Calculated properties

Y24Al7IrO48 (P1, triclinic)
functional: r2SCAN meta-GGA
remark: the magnetic order is undecided
largest atomic magnetic moment: 0.69 μ_B
volume magnetization μ0M: 0.02 T
energetic preference for ferromagnetism over the lowest-lying alternative ordering: 0.0 meV per magnetic atom

Al11O15N (P1, triclinic)
functional: r2SCAN meta-GGA
E_f: -3.13 eV atom⁻¹

BiTiRuO6 (P312, trigonal)
functional: r2SCAN meta-GGA
modulus of rigidity: 67 GPa
Young's modulus: 174 GPa

CuIn3 (P21/m, monoclinic)
functional: r2SCAN meta-GGA
mass density: 7.86 g/cm³
energy above the convex hull of competing phases: 75 meV/atom
crystal binding energy relative to isolated atoms: 2.76 eV atom⁻¹
total DOS at the Fermi energy: 0.39 per eV per atom

YMoN2 (P-1, triclinic)
functional: r2SCAN meta-GGA
E_f: -1.17 eV atom⁻¹

Y16Ru15SbO48 (P-1, triclinic)
functional: r2SCAN meta-GGA
volume per atom: 11.5 Å³ per atom

SrNb2O4 (Pbcm, orthorhombic)
functional: r2SCAN meta-GGA
mass density: 5.97 g/cm³
energy above the convex hull of competing phases: -28 meV/atom
crystal binding energy relative to isolated atoms: 6.61 eV atom⁻¹

Sc4Ga2O (I4/mmm), (001) surface
functional: r2SCAN meta-GGA
remark: on (001), next to Sc
kinetic barrier to dissociation of surface-bound H2 with the r2SCAN meta-GGA: 0.47 eV
energy barrier for dissociating gaseous H2 on the surface (r²SCAN): 0.225 eV
r2SCAN transition-state energy for H2 dissociation: 0.22 eV